Calculated properties

Ga/P co-substituted Pca2₁ Hf$_{0.5}$Zr$_{0.5}$O$_2$ (Ga on 3.12% of cation sites, P on 3.12% of cation sites), fully relaxed Hf$_{15}$Zr$_{15}$GaPO$_{64}$ supercell, one special quasi-random structure | r2SCAN+rVV10 (remark: not checked against measurements) | cell length a 5.265 Å | b-axis lattice constant 5.035 Å | unit-cell parameter c 5.064 Å
amorphous Ga-Zn oxide (Ga:Zn = 2:1), O atom (bonded to 3 Ga; 2.86 Å from the defect) at interstitial H (charge -1; as a hydroxyl; nearest metals Ga at 2.5 Å, Zn at 2.5 Å, Ga at 2.5 Å, Ga at 2.7 Å and Ga at 2.8 Å) | LAK on r2SCAN geometries (remark: such values missed their lab check; a learned potential made the glass; metals trap two of the electrons) | NQCC C_Q for ¹⁷O 5.29 MHz
cyclo[C(O)CCHCHCHCH]* + * → cyclo[CCCHCHCHCH]* + O* over Ir(100) | RPBE//rev-vdW-DF2 | activation barrier relative to the adsorbed reactant 0.97 eV
cubic AlOs [Pm$\bar{3}$m], one He atom captured by the Al monovacancy, He coordinated by 7 Al and 7 Os, one Os displaced from its lattice site onto the Al sublattice | DFT-r2SCAN (remark: not checked against measurements; the lone vacancy reconstructs, with one Os atom moved from its own site to a site of Al) | E$_b$ of interstitial He to the vacancy (no ZPE, E$_b$ > 0 for attraction) 3.24 eV | E$_{bind}$(He_i–vacancy) incl. ZPE (attraction positive) 3.25 eV
(101) surface of α-cristobalite SiO$_2$ with 4.9 Q³ silanols/nm², band of the antisymmetric Si-C stretch of CH3 bonded to Si (mixed with the rock of CH3 bonded to Si; one mode per cell) at the reacting site before the step O-SiMe3* + GaMe3 → O-GaMe2* + SiMe4 (earlier: SiMe3(NMe2) binds at O-H and loses NMe2 as HNMe2), cell area 1.6 nm² | DFT-PBEsol (remark: such values missed their lab check in r2SCAN+rVV10; less sure, as it couples to atoms that were held) | harmonic normal-mode frequency 670 cm⁻¹
amorphous In-Zn oxide (In:Zn = 1:1), In atom (bonded to 5 O and 1 H; to 6 O without the defect; 1.96 Å from the defect) at an O vacancy holding one H (charge +1; as H on metal; the missing O was bonded to 3 In; nearest metals In at 1.9 Å, In at 2.3 Å, In at 2.6 Å, Zn at 3.3 Å and Zn at 3.3 Å) | LAK on r2SCAN geometries (remark: such values missed their lab check, which had only other elements; a learned potential made the glass; includes a lasting rearrangement of the glass) | nuclear quadrupole interaction constant C_Q(¹¹⁵In) 86 MHz
O diffusion along the Σ5 (001) twist grain boundary in bcc W | DFT-r2SCAN (remark: this method missed its lab check) | ΔE$_{seg}$ (reference: most stable solute site in bulk W, negative = segregation favored) -3.32 eV
trigonal Al$_3$Pd$_2$ [P$\bar{3}$m1], freestanding [2$\bar{1}$$\bar{1}$0]-oriented nanowire, 0.76 nm in diameter,, wire stoichiometry Al$_7$Pd$_5$, 12 atoms in the 1D unit cell | DFT-r2SCAN (remark: partly reconstructed from the ideal cut) | average bond length change upon relaxation from the ideal cut -1.4 % | maximum transverse internuclear separation d$_{max}$ in the wire 7.2 Å